Calculated properties

HSE06@PBE gives a two-dimensional crystal of Bi2Te2Se (remark: doubtful) an ionisation energy of 6.2 eV.
DFT-LDA gives a two-dimensional crystal of ordered Mo0.75W0.25S2 (+3.2% in-plane biaxial strain) an ionisation energy of 6.0 eV.
DFT (PBE) gives a two-dimensional crystal of VSeTe an ionisation energy of 5.2 eV.
hybrid DFT (HSE06) gives a two-dimensional crystal of Bi3SbTe6 (+3% in-plane biaxial strain) an ionisation energy of 5.7 eV.
DFT (PBEsol) gives a two-dimensional crystal of Hf3S4Se2 an ionisation energy of 6.0 eV.
DFT (PBE) gives a two-dimensional crystal of zirconium disulfide (lattice parameters set to SnS2 values) an ionisation energy of 6.5 eV.
WC gives a two-dimensional crystal of ordered MoSe0.5Te1.5 (uniaxial ε = +0.5% along the shortest lattice translation) (remark: doubtful) an ionisation energy of 5.1 eV.
HSE06@PBE gives a two-dimensional crystal of MoSTe (+1% in-plane biaxial strain) (remark: doubtful) an ionisation energy of 4.5 eV.